First-principles data

monoclinic HfO$_{2}$ (space group P2$_{1}$/c, No. 14), nearest-neighbor Sc$_{\mathrm{Hf}}$–Sc$_{\mathrm{Hf}}$ pair, q = 0 / r2SCAN (remark: such values missed their lab check) / initial-state ΔE$_{B}$(O 1s) w.r.t. perfect crystal (one atom at r = 3.0 Å from defect center, higher-valued of 2 site types at this r) -0.05 eV / O 1s XPS binding energy shift from the pristine host (initial-state approximation, one atom 3.1 Å away from the defect center) 2.77 eV / O 1s XPS binding energy shift from the pristine host (initial-state approximation, one atom 3.2 Å away from the defect center) -0.16 eV / O 1s XPS binding energy shift from the pristine host (initial-state approximation, one atom 3.8 Å away from the defect center) -0.09 eV / O 1s XPS binding energy shift from the pristine host (initial-state approximation, one atom 3.9 Å away from the defect center) 0.00 eV / O 1s XPS binding energy shift from the pristine host (initial-state approximation, one atom 5.4 Å away from the defect center) 0.20 eV
monoclinic ZrO2 (space group P21/c), F on O's site next to Sc on Zr's site, charge 0, on the O site with 3 Zr at 2.05 to 2.16 Å / r2SCAN (remark: such values missed their lab check) / mean O 1s BE shift vs. defect-free bulk in the initial-state approximation (2 atoms 2.2 Å from the defect centre, lower-valued of 2 groups at this distance) -0.20 eV / initial-state ΔE$_{B}$(O 1s) w.r.t. perfect crystal (one atom at r = 2.2 Å from defect center, higher-valued of 2 site types at this r) -0.10 eV / O 1s XPS binding energy shift from the pristine host (initial-state approximation, one atom 2.6 Å away from the defect center) -0.24 eV / O 1s XPS binding energy shift from the pristine host (initial-state approximation, one atom 2.8 Å away from the defect center) -0.20 eV / initial-state ΔE$_{B}$(O 1s), defective minus perfect crystal, for a single atom 3.2 Å from the defect centre (lower signed value of 2 site types there) -0.04 eV / initial-state ΔE$_{B}$(O 1s) w.r.t. perfect crystal (one atom at r = 3.2 Å from defect center, higher-valued of 2 site types at this r) 0.04 eV
HfZrO$_{4}$ (space group Pc, No. 7), nearest-neighbor La$_{\mathrm{Hf}}$–Al$_{\mathrm{Hf}}$ pair, polar orthorhombic phase, alternating Hf/Zr (001) layers, charge state -2 / r2SCAN (remark: such values missed their lab check) / O 1s XPS binding energy shift from the pristine host (initial-state approximation, one atom 1.2 Å away from the defect center) -0.61 eV / O 1s XPS binding energy shift from the pristine host (initial-state approximation, one atom 1.8 Å away from the defect center) -0.16 eV / O 1s XPS binding energy shift from the pristine host (initial-state approximation, one atom 2.3 Å away from the defect center) -0.40 eV / O 1s XPS binding energy shift from the pristine host (initial-state approximation, one atom 2.7 Å away from the defect center) -0.40 eV / O 1s XPS binding energy shift from the pristine host (initial-state approximation, one atom 2.8 Å away from the defect center) -0.43 eV / initial-state ΔE$_{B}$(O 1s), defective minus perfect crystal, for a single atom 2.9 Å from the defect centre (lower signed value of 2 site types there) -0.38 eV